Q: What does ωB97X-D3(BJ) give for the transition state of the gas-phase protolysis TaBr3I2 + HI → TaBr2I3 + HBr (singlet path)?
A: The H-Br distance (forming bond) is 1.73 angstrom and the H–Br Mayer bond order (forming bond) is 0.39.

Q: What does ωB97X-D3(BJ) give for the TS of the protolysis SiBr4(g) + CH3C(O)OH(g) → SiBr3OC(CH3)(O)(g) + HBr(g) (singlet path)?
A: The H-Br distance (forming bond) is 1.77 angstrom and the H–Br Mayer bond order (forming bond) is 0.47.